At the r2SCAN+U level, FeTi4(PO4)6 (P-1) shows a root-mean-square displacement of phosphorus atoms along a at 298 K of 0.071 angstrom, an rms displacement of P along the b axis at 298 K of 0.071 angstrom, an rms displacement of P along c at 298 K of 0.071 angstrom, a root-mean-square displacement of oxygen atoms along a at 298 K of 0.100 angstrom, an rms displacement of O along the b axis at 298 K of 0.100 angstrom and an rms displacement of O along c at 298 K of 0.100 angstrom.

According to r2SCAN+U, monoclinic lanthanum scandium vanadium oxide La2ScVO6 (#14) has a root-mean-square displacement of lanthanum atoms along a at 298 K of 0.071 angstrom, an rms displacement of La along the b axis at 298 K of 0.074 angstrom, an rms displacement of La along c at 298 K of 0.071 angstrom, a root-mean-square displacement of scandium atoms along a at 298 K of 0.060 angstrom, an rms displacement of Sc along the b axis at 298 K of 0.061 angstrom and an rms displacement of Sc along c at 298 K of 0.061 angstrom.

At the r²SCAN level, monoclinic B18CScSi4 (#12) shows a root-mean-square displacement of scandium atoms along a at 298 K of 0.098 angstrom, an rms displacement of Sc along the b axis at 298 K of 0.105 angstrom, an rms displacement of Sc along c at 298 K of 0.099 angstrom, a root-mean-square displacement of silicon atoms along a at 298 K of 0.059 angstrom, an rms displacement of Si along the b axis at 298 K of 0.060 angstrom and an rms displacement of Si along c at 298 K of 0.060 angstrom.

According to r2SCAN+rVV10, triclinic YPS4 (yttrium thiophosphate) (#2) has a root-mean-square displacement of sulfur atoms along a at 298 K of 0.122 angstrom, an rms displacement of S along the b axis at 298 K of 0.129 angstrom and an rms displacement of S along c at 298 K of 0.137 angstrom.

At the r²SCAN level, hexagonal copper gold aluminum oxide CuAuAl2O4 (#187) shows an rms displacement of O along c at 298 K of 0.061 angstrom and an rms vibrational amplitude of oxygen in a direction perpendicular to c at 298 K of 0.065 angstrom.

At the r2SCAN+U level, tavorite lithium cobalt fluorosulfate shows a root-mean-square displacement of lithium atoms along a at 298 K of 0.110 angstrom, an rms displacement of Li along the b axis at 298 K of 0.122 angstrom, an rms displacement of Li along c at 298 K of 0.153 angstrom, a root-mean-square displacement of cobalt atoms along a at 298 K of 0.085 angstrom, an rms displacement of Co along the b axis at 298 K of 0.087 angstrom and an rms displacement of Co along c at 298 K of 0.081 angstrom.

According to r2SCAN+rVV10, orthorhombic MnOSe (#62) has a root-mean-square displacement of selenium atoms along a at 298 K of 0.083 angstrom, an rms displacement of Se along the b axis at 298 K of 0.085 angstrom and an rms displacement of Se along c at 298 K of 0.105 angstrom.

According to r²SCAN, orthorhombic zirconium cobalt phosphide ZrCoP (#62) has a root-mean-square displacement of phosphorus atoms along a at 298 K of 0.059 angstrom, an rms displacement of P along the b axis at 298 K of 0.056 angstrom and an rms displacement of P along c at 298 K of 0.068 angstrom.